First-principles data

Crystal, Symmetry, System, Functional, Calculated energy gap [eV]
SrBeTiPb2, P4/nmm, -0.75% biaxial strain in the (001) plane, MS2, 0.00